[r2SCAN+rVV10] altaite (PbTe): density ρ = 8.14 g/cc, ΔE vs. competing phases = -283 meV/atom, cohesive energy = 3.29 eV atom⁻¹; vs lab value: density = 8.164 g/cm³ (rock salt), cohesive energy = 465 kJ/mol (heats of formation)
[r²SCAN] KB2PO6 (space group Fdd2): density ρ = 2.86 g/cc, ΔE vs. competing phases = 53 meV/atom, cohesive energy = 5.83 eV atom⁻¹
[r2SCAN+rVV10] potassium thallium bismuth chloride (K2TlBiCl6) (space group P2_1): net magnetic moment μ = 0.00 μB/atom
[evGW0 from r2SCAN] NaH2P3O6F6 (space group C2/c): minimum vertical QP gap in eigenvalue-only self-consistent GW with fixed W (evGW0) = 11.10 eV
[r2SCAN+rVV10] MnCoSb2 (space group P-3m1): largest local moment = 3.76 Bohr magnetons, spontaneous magnetization = 0.68 T, magnitude of the spin polarization at the Fermi level = 44 %, energy change from FM to the most stable non-FM ordering = 50 meV per magnetic atom
[PBE] lanthanum osmium silicide (LaOs2Si2) (space group I4/mmm): shear modulus = 80 GPa, Young's modulus (Y) = 201 GPa
[r²SCAN] Li5SbS (space group R3m): density ρ = 2.56 g/cc, ΔE vs. competing phases = 111 meV/atom, cohesive energy = 2.87 eV atom⁻¹
[PBE] TeO3 (space group Fd-3m): enthalpy of formation = -0.75 eV atom⁻¹; vs lab value: TeO3 (R-3c): formation enthalpy = -348 kJ/mol (298 K)
[r2SCAN+U+rVV10] cesium silver chromium chloride (Cs2AgCrCl6) (space group Fm-3m): density ρ = 4.06 g/cc, ΔE vs. competing phases = -15 meV/atom
[r²SCAN] BeAs2O6 (space group I-42m): net magnetic moment μ = 0.00 μB/atom
[r²SCAN] calcium palladium bromide (CaPd2Br6) (space group P-31c): volume = 26.5 A^3/atom
[r²SCAN] palladium antimonide (Pd2Sb) (space group P2_1/m), no spin: shear modulus = 32 GPa, Young's modulus (Y) = 90 GPa
[PBE] Ta6CoGe2 (space group I422): volume = 16.6 A^3/atom
[r²SCAN] YSn intermetallic (space group Cmcm): net magnetic moment μ = 0.00 μB/atom
[r²SCAN] MgCu4Sn-type LaMgNi4: bulk elastic modulus = 118 GPa
[r²SCAN] manganese chromium oxide (MnCrO2) (space group C2/c): volume = 10.6 A^3/atom
[PBE] Zr4NbGa3 intermetallic (space group I4/mcm): net magnetic moment μ = 0.00 μB/atom
[PBE] rubidium zinc antimonide (RbZn4Sb3) (space group R-3m): net magnetic moment μ = 0.00 μB/atom
[r²SCAN] lutetium copper germanide (LuCuGe) (space group P6_3mc): net magnetic moment μ = 0.00 μB/atom
[r2SCAN+rVV10] cadmium iron oxide (Cd2Fe2O5) (space group Ima2): density ρ = 6.45 g/cc, ΔE vs. competing phases = 59 meV/atom, cohesive energy = 4.46 eV atom⁻¹
[HSE06] potassium manganese antimonide (KMnSb) (space group P4/nmm): calculated minimum direct band gap = 1.74 eV
[r2SCAN+U] layered LiFeO2 (space group R-3m): largest local moment = 3.80 Bohr magnetons, spontaneous magnetization = 0.00 T, energy change from FM to the most stable non-FM ordering = -79 meV per magnetic atom; vs lab value: LiFeO2 (tetragonal, I41/amd): ordered moment = 4.5 μB (for Fe, 77 K)
[HSE06] sodium niobium oxide (NaNbO3) (space group Pna2_1): calculated energy gap = 3.88 eV; vs lab value: NaNbO3 (Pbcm): band gap = 3.48 eV
[r²SCAN] HfNi4Au (space group F-43m): bulk elastic modulus = 211 GPa